Simulation summary

With r2SCAN meta-GGA, we obtain for molybdenum replacing silicon at the Shockley partial of 90° character in Si [#227] (Burgers vector 1/6⟨112⟩, line along ⟨110⟩, glide plane (111), core structure: glide set, with the single-period reconstruction, one defect per 15.4 Å of line) (remark: this method missed its lab check) a binding energy to the dislocation (positive if they attract, Fermi level 0.08 eV above the valence band) of 1.06 eV and a binding energy to the dislocation (positive if they attract, Fermi level 0.59 eV above the valence band) of 1.27 eV.
Calculations on W on Si's site at the Si core of the Lomer edge dislocation in SiC [F-43m] (Burgers vector 1/2⟨110⟩, line along ⟨110⟩, glide plane (001), core structure: 5/7 ring, one defect per 12.3 Å of line) with r2SCAN meta-GGA (remark: this method missed its lab check in Si; the crystal between the cell's cores is strongly sheared) yield a binding energy to the dislocation (positive if they attract, Fermi level at mid-gap, charge +2 at the core and +1 in the bulk) of 1.36 eV, a binding energy to the dislocation (positive if they attract, charge +2) of 1.40 eV, a binding energy to the dislocation (positive if they attract, charge +1) of 1.39 eV and a binding energy to the dislocation (positive if they attract, charge 0) of 1.50 eV.